Within r2SCAN+rVV10, orthorhombic K2PtTe2 [Cmc21] is found to have a B0 of 27 GPa.
trigonal ordered Ge0.75Si0.25O2 [P3221] was studied in DFT (r2SCAN), where its B0 equals 43 GPa.